* Nb2Zn3Al (space group R-3m): DFT-r2SCAN DOS at the Fermi level 0.50 per eV per atom
* Ni4GaSi (space group Pmc21): DFT-r2SCAN DOS at the Fermi level 0.34 per eV per atom
* PdRhO4 (space group Fdd2): DFT-r2SCAN DOS at the Fermi level 0.19 per eV per atom
* Nb8Zn (space group I4/mmm): DFT-r2SCAN DOS at the Fermi level 0.95 per eV per atom
* Sc2ZrIr2 (space group P-3m1): DFT-r2SCAN DOS at the Fermi level 0.53 per eV per atom
* CaAg7Al5 (space group Imm2): DFT-r2SCAN DOS at the Fermi level 0.29 per eV per atom
* Sc12Co5Te (space group Immm): DFT-r2SCAN DOS at the Fermi level 0.43 per eV per atom
* Sr3Zn2Ge4 (space group C2/m): DFT-r2SCAN DOS at the Fermi level 0.19 per eV per atom
* Sr2Zn15Ga2 (space group R-3m): DFT-r2SCAN DOS at the Fermi level 0.18 per eV per atom
* Sc8OsAg2 (space group C2/m): DFT-r2SCAN DOS at the Fermi level 0.30 per eV per atom
* La2MgPd4As3 (space group P-4m2): DFT-r2SCAN DOS at the Fermi level 0.46 per eV per atom
* MgZr3Zn2 (space group P4/mmm): DFT-r2SCAN DOS at the Fermi level 0.28 per eV per atom
* BaCo4B4 (space group P42/n): DFT-r2SCAN DOS at the Fermi level 0.35 per eV per atom
* MnAu6Zn8 (space group R-3): DFT-r2SCAN DOS at the Fermi level 0.32 per eV per atom
* Zr3Mn (space group Immm): DFT-r2SCAN DOS at the Fermi level 0.97 per eV per atom
* CaCoIn4 (space group Cmcm): DFT-r2SCAN DOS at the Fermi level 0.44 per eV per atom
* LaRh2Sn4 (space group Pnma): DFT-r2SCAN DOS at the Fermi level 0.31 per eV per atom
* Mn2Zn6Al (space group Fmmm): DFT-r2SCAN DOS at the Fermi level 0.39 per eV per atom
* Sr2RuCuN (space group P4/mmm): DFT-r2SCAN DOS at the Fermi level 0.36 per eV per atom
* Sr3La2N4 (space group C2/m): DFT-r2SCAN DOS at the Fermi level 0.092 per eV per atom
* Fe14GaSi (space group P4/mmm): DFT-r2SCAN DOS at the Fermi level 0.49 per eV per atom
* Hf6Os7Al16 (space group Fm-3m): DFT-r2SCAN DOS at the Fermi level 0.53 per eV per atom
* Rh3Bi (space group Pm-3m): DFT-r2SCAN DOS at the Fermi level 0.41 per eV per atom
* iron monosilicide (FeSi) (space group C2/m): DFT-r2SCAN DOS at the Fermi level 0.33 per eV per atom
* MgRuCuZn (space group Pmmm): DFT-r2SCAN DOS at the Fermi level 0.40 per eV per atom
* SrPtRuO6 (space group P312): DFT-r2SCAN DOS at the Fermi level 0.46 per eV per atom
* CaAgGa (space group Pnma): DFT-r2SCAN DOS at the Fermi level 0.44 per eV per atom
* NiMn2Te3 (space group P21/m): r2SCAN+rVV10 DOS at the Fermi level 0.39 per eV per atom
* LaHfNi4Al2 (space group P-6m2): DFT-r2SCAN DOS at the Fermi level 0.73 per eV per atom
* Zr3PdPt2Zn2In (space group Amm2): DFT-r2SCAN DOS at the Fermi level 0.53 per eV per atom
* Ba2GeSbSe5 (space group Cmc21): r2SCAN+rVV10 DOS at the Fermi level 0.075 per eV per atom
* Ni5AuZn6 (space group Cmmm): DFT-r2SCAN DOS at the Fermi level 0.26 per eV per atom